Within DFT-r2SCAN, a Zn atom (bonded to 4 O; 3.83 Å from the defect) at interstitial H (charge -1; as H on metal; nearest metals Zn at 1.7 Å, Zn at 1.7 Å, Zn at 2.4 Å, Zn at 2.5 Å and Zn at 3.0 Å) in a-InGaZnO₄ (cooling rate 270 K/ps) (remark: such values missed their lab check; a learned potential made the glass; usually not the lowest form at this charge) is found to have a ⁶⁷Zn NQCC (C_Q) of 24.5 MHz and a quadrupolar asymmetry parameter ηQ of 0.72.